Task: estimate the DFT-PBEsol result for orthorhombic PtGe$_{2}$ (Pnnm).
Answer: heat of formation -0.38 eV atom⁻¹

Task: estimate the r2SCAN+U result for triclinic Lu$_{24}$Cu$_{7}$MoO$_{48}$ (P1).
Answer: shear modulus μ 70 GPa and Young's modulus 182 GPa

Q: What does r2SCAN+U, scaled to measurement give for orthorhombic MgSeO$_{3}$ (Pnma)?
A: The r²SCAN+U emission energy E$_{em}$ of Mn²⁺ is 1.83 eV.

Q: What does hybrid DFT (HSE06) give for monoclinic Na$_{2}$Te$_{2}$O$_{5}$ (C2/c)?
A: The heat of formation is -1.32 eV atom⁻¹.

Task: estimate the r2SCAN+rVV10 result for the (10$\bar{2}$) monoclinic Li$_{2}$ZnSnS$_{4}$ surface (Pc).
Answer: surface formation energy 0.63 J m⁻²

Q: What does r2SCAN+rVV10 give for the (010) orthorhombic LaGe surface (Pnma)?
A: The surface formation energy is 0.97 J m⁻².

Q: What does r2SCAN+U give for triclinic Mo$_{4}$(P$_{4}$O$_{13}$)(PO$_{4}$)(P$_{2}$O$_{7}$) (P$\bar{1}$)?
A: The heat of formation is -2.33 eV atom⁻¹.

Q: What does DD-RSH-CAM with spin-orbit coupling give for monoclinic wolframite ScNbO$_{4}$?
A: The theoretical lowest direct band-to-band transition energy minus band gap in DD-RSH-CAM is 0.03 eV.

Q: What does DFT (r2SCAN) give for orthorhombic Li$_{2}$GeS$_{3}$ (Cmc2$_{1}$)?
A: The theoretical density is 2.47 g/cc, the ΔE vs. competing phases is -20 meV atom⁻¹ and the E$_{coh}$ is 3.68 eV atom⁻¹.

Task: estimate the DFT (r2SCAN) result for the (201) tetragonal Fe$_{13}$Ir$_{3}$ surface (P4/mmm).
Answer: surface formation energy 2.67 J m⁻²

Q: What does DFT (r2SCAN) give for Mg3Nb6O11 (P-3m1)?
A: The bulk modulus B is 197 GPa.

Q: What does DFT (r2SCAN) give for monoclinic ErAgW$_{2}$O$_{8}$ (C2/m)?
A: The theoretical density is 8.53 g/cc and the ΔE vs. competing phases is -33 meV atom⁻¹.

Task: estimate the r2SCAN+rVV10 result for rhombohedral InGeSe (R$\bar{3}$m).
Answer: theoretical density 5.41 g/cc, ΔE vs. competing phases 6 meV atom⁻¹ and E$_{coh}$ 3.57 eV atom⁻¹

Q: What does r2SCAN+rVV10 give for tetragonal Y$_{3}$SbTe$_{2}$ (I4/mmm)?
A: The net magnetization is 0.00 μB per atom.

Task: estimate the DFT (r2SCAN) result for the (30$\bar{3}$2) hexagonal TaRhGa surface (P$\bar{6}$2m).
Answer: surface formation energy 2.14 J m⁻²

Q: What does DFT (r2SCAN) give for orthorhombic Ti$_{4}$CO (Imma)?
A: The heat of formation is -1.31 eV atom⁻¹.

Task: estimate the optB86b-vdW result for 2H-MoSeS (P63mc).
Answer: theoretical density 5.99 g/cc and ΔE vs. competing phases 5 meV atom⁻¹

Q: What does r2SCAN+rVV10, against HSE06's band edges give for interstitial S in monoclinic GaTe (C2/m)?
A: The acceptor ionization energy ΔE$_{A}$ from the valence band edge is 1.17 eV and the deepest defect transition level, from the nearer of the VBM and CBM is 0.51 eV.

Task: estimate the DFT (r2SCAN) result for monoclinic Mg$_{8}$Tl (C2/m).
Answer: net magnetization 0.00 μB per atom

Task: estimate the HSE06, as a correction to r2SCAN result for the (11$\bar{1}$) monoclinic Gd$_{2}$Mo$_{3}$O$_{12}$ surface (C2/c) (remark: about 0.7 eV less on a face of like energy).
Answer: EA (HSE06) 4.87 eV and HSE06-calculated ionization energy (IE) 9.56 eV

Task: estimate the r2SCAN+rVV10 result for Hg8Cd3WTe8S4 (Cm).
Answer: mean atomic volume 31.2 Å^3/atom

Task: estimate the DFT (r2SCAN) result for CoZn3 (P63/mmc).
Answer: energy lowering from the most stable collinear to a non-collinear spin structure 0.0 meV per magnetic atom, energy gain of noncollinear order at fixed geometry 0.0 meV per magnetic atom, stabilisation energy of non-coplanar magnetic order with respect to the lowest-energy planar or collinear order 0.0 meV per magnetic atom, energy gain of the lowest magnetic state found (collinear or noncollinear) over the trial's own order 0.0 meV per magnetic atom, net magnetisation per magnetic atom with non-collinear spins allowed 0.00 Bohr magnetons and magnetisation with non-collinear order allowed 0.00 T

Task: estimate the r2SCAN+rVV10 result for cubic Ti$_{2}$MoIr (Fm$\bar{3}$m).
Answer: mean atomic volume 14.9 Å^3/atom

Q: What does r2SCAN+DMFT at 600 K with a fixed double counting, paramagnetic give for L10 FePd (double counting: fixed, kelvin: 600)?
A: The paramagnetic DMFT band gap is 0.0 eV, the maximum persistent local moment μ$_{loc}$ (one Cartesian component, paramagnetic DMFT) is 2.71 Bohr magnetons and the highest DMFT-calculated instantaneous local moment along the quantization axis is 2.88 Bohr magnetons.

Measurements on Te (P3121) find a bulk modulus of 23 GPa (298 K, isothermal).
Task: estimate the r2SCAN+rVV10 result for Te-I.
Answer: bulk modulus B 25 GPa

Q: What does DFT (r2SCAN) give for tetragonal HfRh$_{2}$Au (P4/mmm)?
A: The shear modulus μ is 105 GPa and the Young's modulus is 272 GPa.

Task: estimate the r2SCAN+rVV10 result for cubic NaLi$_{2}$Bi (Fm$\bar{3}$m).
Answer: bulk modulus B 28 GPa

Task: estimate the r2SCAN+rVV10 result for tetragonal Ba$_{2}$Ca$_{2}$Bi$_{2}$S (I4/mmm).
Answer: mean atomic volume 36.0 Å^3/atom

Task: estimate the r2SCAN+rVV10 result for triclinic Ga$_{2}$Se$_{5}$ (P$\bar{1}$).
Answer: theoretical bandgap 1.65 eV

Task: estimate the DFT (r2SCAN) result for monoclinic Sr$_{2}$CeMnO$_{6}$ (P2$_{1}$/c).
Answer: heat of formation -3.01 eV atom⁻¹

Q: What does r2SCAN+rVV10 give for rhombohedral Pb$_{4}$SnTe$_{5}$ (R$\bar{3}$m)?
A: The heat of formation is -0.45 eV atom⁻¹.

Q: What does r2SCAN+rVV10 give for the (001) tetragonal LiSc$_{3}$Pt$_{4}$ surface (P4/mmm)?
A: The WF is 3.12 eV.